Simulation summary

1. RhCo in P3m1: SevenNet-l3i5 (machine-learned potential) elastic stiffness c44 69.02 GPa
2. ordered Hg0.5Cd0.5S in P3m1: SevenNet-l3i5+D3(BJ) (machine-learned potential) elastic stiffness c44 10.57 GPa, ν (Hill average) 0.399, longitudinal sound speed in the polycrystalline material 3.480 km/s, transverse acoustic velocity v_T in polycrystalline form 1.426 km/s, Debye temperature (elastic) 162.8 K